DFT results

crystal; space group; theory; formation energy [eV/atom]
Li2AgAu; Fm-3m; GGA-PBEsol; -0.36
ScAlO3; #146; MACE-MPA-0 (machine-learned potential); -3.35